DFT results

hybrid DFT (HSE06) gives a neutral carbon vacancy defect (site 2 of 2) in rhombohedral TiMoC [No. 160] (24-atom cell) a density of states within about 0.4 eV of the Fermi energy of 0.493 states/eV per atom.

r2SCAN+SOC gives neutral aluminum on the germanium site in trigonal CoAl6Ge2 [No. 157] (27-atom cell) a density of states within about 0.4 eV of the Fermi energy of 0.236 states/eV per atom.

DFT (r2SCAN) gives monoclinic ordered BaMnRhAs1.5P0.5 [No. 5] a density of states within about 0.4 eV of the Fermi energy of 0.626 states/eV per atom.

HISS predicts that tetragonal CaPtPdGa2 [No. 119] has a density of states within about 0.4 eV of the Fermi energy of 0.393 states/eV per atom.

MS-PBEl gives tetragonal ordered RhGa0.25Al0.75 [No. 123] a density of states within about 0.4 eV of the Fermi energy of 0.333 states/eV per atom.

DFT (PBEsol) predicts that monoclinic Co3Se4 [No. 12] has a density of states within about 0.4 eV of the Fermi energy of 0.775 states/eV per atom, a spin polarisation near the Fermi level of -4.03 %, a Voigt–Reuss–Hill shear modulus of 52.17 GPa, an E_VRH of 136.1 GPa, a maximum spin magnetic moment on a single atom of 0.203 Bohr magnetons and a Poisson's ratio (Hill) of 0.304.

r2SCAN+rVV10 predicts that hexagonal Y5NiPb3 [No. 193] has a density of states within about 0.4 eV of the Fermi energy of 0.648 states/eV per atom.

DFT (PBEsol) gives W substituting for Mo in Ti2MoSi2 [P4/mbm] (1 in 6) a density of states within about 0.4 eV of the Fermi energy of 0.496 states/eV per atom.

r2SCAN+SOC predicts that a neutral tungsten vacancy defect (next to 2 Mo and 6 W) in cubic ordered W0.875Mo0.125 [No. 229] (32-atom cell) has a density of states within about 0.4 eV of the Fermi energy of 0.438 states/eV per atom.

HSE12s gives neutral magnesium on the platinum site (site 1 of 4) in tetragonal Mg2ZrPt9 [No. 123] (24-atom cell) a density of states within about 0.4 eV of the Fermi energy of 0.478 states/eV per atom.

hybrid DFT (HSE06) predicts that a neutral tin vacancy defect in tetragonal Pt5SnP [No. 123] (28-atom cell) has a density of states within about 0.4 eV of the Fermi energy of 0.183 states/eV per atom.

hybrid DFT (HSE06) gives rhombohedral Sc2AsTe [No. 166] a density of states within about 0.4 eV of the Fermi energy of 0.367 states/eV per atom.